When ordered Zr₁.₅Ti₁.₅TaN (space group Fmmm, no. 69) is calculated with HSE06 (remark: doubtful: the cell and its end members may not have kept one structure), the ΔE_mix vs. Pm3̄m Ti₃TaN and Pm3̄m Zr₃TaN is 27.86 meV per atom.
We ran RPA@r2SCAN on ZrTi2TaN (space group P4/mmm) (remark: doubtful: the cell and its end members may not have kept one structure) and found that its ΔE_mix vs. Pm3̄m Ti₃TaN and Pm3̄m Zr₃TaN is 13.95 meV per atom.